Simulation summary

Calculations on cementite-type Cr<sub>3</sub>C (010) on tetragonal Ba<sub>4</sub>As<sub>2</sub>O (101), lattice match 2 with r2SCAN+rVV10 (remark: this method failed a lab check: work of separation) yield a work of separation of 1.77 J/m². With r2SCAN+rVV10, we obtain for orthorhombic Co<sub>2</sub>Si (100) on monoclinic PbTi<sub>3</sub>O<sub>7</sub> (101) (remark: this method failed a lab check: work of separation) a work of separation of 1.66 J/m². Calculations on hexagonal AuSn (10-10) on X<sub>1</sub>-La<sub>2</sub>SiO<sub>5</sub> (010) with r2SCAN+rVV10 (remark: this method failed a lab check: work of separation) yield a work of separation of 0.673 J/m². Calculations on tetragonal TiAl<sub>3</sub> (112) on bcc W (110), lattice match 2 with r2SCAN+rVV10 yield a work of separation of 4.90 J/m², a shortest distance across of 2.65 Å and a contact potential of -0.807 eV. Calculations on fcc Au (100) on antiperovskite Na<sub>3</sub>OCl (100) with r2SCAN+rVV10 (remark: this method failed a lab check: work of separation) yield a work of separation of 1.14 J/m². Calculations on tetragonal BaHfN<sub>2</sub> (001) on cubic InSb (100) with r2SCAN+rVV10 yield a work of separation of 1.09 J/m², a shortest distance across of 2.09 Å and an interface dipole of -2.82 eV. With r2SCAN+rVV10, we obtain for a Sb (0001)/CaF<sub>2</sub> (110) (fluorite structure) stack (remark: this method failed a lab check: a work of adhesion's change between two substrates) a work of separation of 0.270 J/m², a work of adhesion (at most twice the metal's surface energy) of 0.266 J/m² and a contact angle of 96.5 degrees. With r2SCAN+rVV10, we obtain for hexagonal BeO (10-10) on orthorhombic BaSiO<sub>3</sub> (001) a work of separation of 1.53 J/m², a shortest distance across of 1.64 Å and an interface dipole of 1.92 eV. With r2SCAN+rVV10, we obtain for Pnma BaCu2S2(100) on I4/mcm Ba3SiO5(112) a work of separation of 1.40 J/m², a shortest distance across of 2.48 Å and an interface dipole of 0.987 eV. Calculations on fcc Pt (111) on orthorhombic BiTi<sub>8</sub>O<sub>7</sub> (010), lattice match 2 with r2SCAN+rVV10 yield a work of separation of 3.74 J/m², a shortest distance across of 2.44 Å and a contact potential of 2.69 eV. Calculations on Fm-3m LiF(100) on Fd-3m Si(110), fit 4 with r2SCAN+rVV10 yield a work of separation of 0.225 J/m², a shortest distance across of 1.72 Å and an interface dipole of -1.87 eV. Calculations on tetragonal LaOBr (001) on antifluorite Na<sub>2</sub>O (110) with r2SCAN+rVV10 yield a work of separation of 0.235 J/m², a shortest distance across of 2.98 Å and an interface dipole of 0.0663 eV.